Calculated properties

formula & space group & functional & remark & E$_{form}$ [eV/atom] \\
\hline
TiRhCoZn & F$\bar{4}$3m, #216 & PBEsol & - & -0.56 \\
YAu$_{3}$B$_{2}$ & P6/mmm, #191 & HSE06 & - & 0.19 \\
LaCo$_{2}$Ga$_{2}$ & P4/nmm, #129 & PBEsol & - & -0.38 \\
HfZrTi$_{2}$As$_{2}$ & Cmcm, #63 & AM05 & doubtful: it includes the strain energy of another functional's geometry & -1.01 \\
Ta$_{2}$Pb & I4/mmm, #139 & MS-B86bl & - & 0.30 \\
TaNiAgAl & F$\bar{4}$3m, #216 & r2SCAN & - & 0.02 \\
VPtS4 & P2/m & rev-vdW-DF2 & - & -0.65 \\
Li$_{2}$Bi$_{2}$O$_{2}$SSe & P4mm, #99 & r2SCAN+D3(BJ) & - & -1.28 \\
TaW$_{2}$N$_{3}$ & R32, #155 & r2SCAN & - & -0.55 \\
SrAl$_{2}$SnO$_{6}$ & P4/mmm, #123 & rSCAN & - & -2.57 \\
orthorhombic Hf$_2$MoO$_8$Ti & C222 & PBEsol & - & -3.02 \\
VWMnGe & F-43m & SCAN & not the ground state; doubtful & 0.08 \\